Calculated properties

We ran HSE06 on a substitutional iron impurity at the titanium site (15-fold site) in pentatitanium trisilicide [P63/mcm] (substitution level 1/20) and found that its average DOS within approximately ±0.4 eV of the Fermi level is 0.385 states/eV per atom, its spin polarisation of the electronic states near the Fermi level is 5.03 %, its net spin magnetization integrated over the cell is 3.327 μB and its largest local magnetic moment (spin contribution) is 3.043 μB. When a neutral Sb-on-In antisite (site 5 of 5) in In5Ga2As3Sb4 [Cm] (42-atom cell) is calculated with PBE0, the computed ε(lowest unoccupied) − ε(highest occupied) is 0.000 eV and the largest local magnetic moment (spin contribution) is 0.001 μB. When a substitutional phosphorus impurity at the selenium site (site 9 of 10) in TaTi2Sn2Se10 [P3m1] (substitution level 1/30) is calculated with rVV10, the average DOS within approximately ±0.4 eV of the Fermi level is 0.451 states/eV per atom. We ran HSE06 on a (110)-oriented Sc5Ag4Al surface [P4/mmm] (9.6 Å slab) and found that its average DOS within approximately ±0.2 eV of the Fermi level is 0.671 states/eV per atom. We ran PBEsol on a substitutional germanium impurity at the indium site (site 1 of 7) in a sheet of In7GaSe5S3 (substitution level 1/14) (remark: doubtful) and found that its work function φ is 4.4 eV. We ran r2SCAN+D3(BJ) on Bi3SbSeTe5 [Pm] and found that its enthalpy of formation is -0.3 eV atom⁻¹. When a (11-20)-oriented ordered In1.5Al0.5O3 surface [P-6m2] (5.1 Å slab) is calculated with r2SCAN+rVV10, the surface energy is 1.5 J m⁻². We ran vdW-DF2 on a substitutional iron impurity at the cobalt site in MnCoNi2 [P4/mmm] (25% Fe-doped) and found that its average DOS within approximately ±0.4 eV of the Fermi level is 1.302 states/eV per atom, its spin polarisation of the electronic states near the Fermi level is 18.74 %, its net spin magnetization integrated over the cell is 18.57 μB and its largest local magnetic moment (spin contribution) is 2.519 μB. When the (10-11) surface of KCaBr3 [R-3] (12.5 Å film) is calculated with HSE12, the computed energy band gap is 5.6 eV. When ZnCdSn2O6 [R32] is calculated with HSE06, the computed energy band gap is 2.7 eV. We ran PBEsol on the (110) surface of HfGe2 [Cmcm] (14.7 Å film) and found that its average DOS within approximately ±0.2 eV of the Fermi level is 0.335 states/eV per atom. When a (001)-oriented Sc5ZrRu6 surface [Immm] (13.5 Å slab) is calculated with PBEsol, the work function φ is 4.1 eV. We ran PBEsol on BaOsCoO6 [P312] and found that its enthalpy of formation is -1.6 eV atom⁻¹. When Ga4SbAs3 [Cm] is calculated with PBEsol, the computed energy band gap is 0.0 eV. Experiment gives GaAs0.75Sb0.25 (alloy, F-43m) a band gap of 1.08 eV (film, 300 K, photoemission). We ran vdW-DF-cx on a neutral Na vacancy in NaAsS2 [Cc] (32-atom cell, from the pure elements) (remark: doubtful: it includes the strain energy of another functional's geometry) and found that its formation enthalpy is 3.8 eV. When a (010)-oriented ZrInSb2 surface [Amm2] (7.9 Å slab) is calculated with r2SCAN, the average DOS within approximately ±0.2 eV of the Fermi level is 0.401 states/eV per atom.